DFT results

rev-vdW-DF2 run on Ir in place of one Ta atom 3.3 Å below the Si-terminated TaSi2(10-12) surface (remark: this method missed its lab check on pure metals) finished: Ir-for-Ta substitution energy vs. solid iridium and tantalum = 0.74 eV, segregation energy relative to the equivalent site 4.2 Å below the surface (negative if this site is favored) = -0.37 eV
r2SCAN run on aluminum arsenide [F-43m], fully relaxed (110)[1-10] shear deformation finished: true stress in shear at 42% strain = 8.29 GPa, true stress in shear at 45.5% strain = 8.52 GPa, true stress in shear at 49% strain = 8.68 GPa, true stress in shear at 52.5% strain = 8.41 GPa
r2SCAN on HSE06 geometries run on α-quartz SiO2 [P3221], Hf on Si's site next to N on O's site, charge +1, spin 1, about C1 symmetry finished: total hafnium spin population = -0.03 electrons, total nitrogen spin population = 1.82 electrons, total oxygen spin population = 0.20 electrons, total silicon spin population = 0.01 electrons
HISS + one-dimensional multiphonon theory with HSE06 coupling run on zinc-blende gallium antimonide, point defect V_{Sb}, total spin moment of 1 μB in the 0 charge state and 0 μB in the -1 charge state (remark: one charge is never the lowest (negative U); the same atoms are lower as another defect; one vibration describes it poorly; from an extrapolated curve; near or past the s-wave limit, so it only shows fast capture; such values missed their lab check badly, and real capture can be far faster) finished: hole-capture cross section of the -1 charge state at 300 K, direct multiphonon process = 2.5e-13 cm²
ωB97M-V/SMD//B3LYP-D4 run on HF-mediated Ge–O cleavage of Ge(OH)3-OSiH3 in water (cluster model for the oxide of SiGe), no further explicit waters, etchant at 1 mol/L, associative path (remark: this method missed its lab check) finished: gas-phase electronic contribution to the activation free energy at 25 °C = 66.2 kJ mol⁻¹, implicit solvation contribution to the free energy barrier at 25 °C = 22.8 kJ mol⁻¹, contribution of the zero-point energy change to the free energy of activation at 25 °C = -10.5 kJ mol⁻¹, thermal enthalpy term in the activation free energy at 25 °C = -3.3 kJ mol⁻¹, activation entropy term −TΔS‡ at 25 °C = 7.0 kJ mol⁻¹
B3LYP-D4/C-PCM with no outer waters run on aqueous [WO(C3H2O4)(OH)(H2O)2], distorted octahedral, doublet, ligand bound by 2 carboxyl O; ligand, in any protonation state: malonate finished: O–H bond length of the H with the most positive partial charge = 0.974 angstrom, ZPVE = 316.0 kJ mol⁻¹, CN of W = 6
r2SCAN run on am-Ga2O3, O atom (bonded to 3 Ga; 3.46 Å from the defect) (the lower in coupling of 2 such) at interstitial H (charge +1; as a hydroxyl; nearest metals Ga at 2.3 Å, Ga at 2.3 Å, Ga at 2.5 Å, Ga at 2.5 Å and Ga at 3.1 Å) (remark: such values missed their lab check; a learned potential made the glass) finished: ¹⁷O NMR quadrupolar coupling parameter C_Q = 6.34 MHz, quadrupolar asymmetry parameter ηQ = 0.23
DD-r2SCAN run on rutile GeO2 [P42/mnm], Mo on Ge's site, net spin 2 μB at charge 0 and 3 μB at charge -1 (remark: such barriers missed their lab check, and real ones can be far lower) finished: classical barrier for electron capture at charge state 0 (configuration-coordinate diagram) = 0.00 eV, ΔEb for e⁻ capture (Marcus), initial charge state 0 = 0.00 eV